According to LDA, Lu2O2Te in P-3m1, No. 164 ((10-10) in-plane biaxial strain of +1%) (remark: doubtful: the gap is so narrow that the bands may be crossed or inverted) has a computed bandgap energy of 0.05 eV.
According to MACE-MPA-0 (machine-learned potential), Mg4CsPAs2 in P4/mmm, No. 123 (pressurized to 4.5 GPa) has a lowest optical phonon frequency at Γ (imaginary shown as negative) of 68.62 1/cm.
According to r²SCAN, MgAuAl in Cmcm has an electron-phonon resistivity at 300 K of 14.0 micro-ohm cm.
According to rVV10, Al3InN3Sb in P3m1, No. 156 has a volume per atom of 15.5 Å³/atom.